PET-OMat-S (machine-learned potential) run on alpha-Si3N4 (P31c, no. 159), uniaxial [11-20] strain of -1.6% finished: energy relative to the unstrained cell = 2.818 meV/atom, uniaxial stress, positive in tension = -5.356 GPa